Computed values

Crystal & System & Functional & Result \\
\hline
gaseous CoCl2⁺ & quintet, cation of: cobalt dichloride & ωB97X-D3(BJ) & Hirshfeld charge on the Co atom 0.78 e; Hirshfeld charge on each Cl atom 0.11 e; Hirshfeld spin population on the Co atom 3.00; Hirshfeld spin population on each Cl atom 0.50 \\
gaseous CoCl2(PMe3) & name: dichloro(trimethylphosphine)cobalt & ωB97X-D3(BJ) & Hirshfeld charge on the Co atom 0.27 e; Hirshfeld charge on each Cl atom -0.32 e; Hirshfeld charge on the trimethylphosphine ligand 0.37 e; Hirshfeld spin population on the Co atom 2.62; lowest Hirshfeld spin population on one Cl atom 0.12; highest Hirshfeld spin population on one Cl atom 0.14 \\